Formula & System & Functional & Shortest C_ads–Zr_surf bond distance [Å] & Shortest H_ads–Zr_surf bond distance [Å] & Shortest Zn_ads–O_surf bond distance [Å] & Largest change in Zn-C bond length on adsorption [Å] \\
\hline
ZnEt2 adsorbed on hydroxylated monoclinic ZrO2(-111), with 2.3 terminal OH, 2.3 bridging OH and 2.3 H2O per nm² & molecular adsorption, coverage 0.75 nm⁻² & r2SCAN+rVV10 & 2.72 & 2.32 & 2.12 & 0.133 \\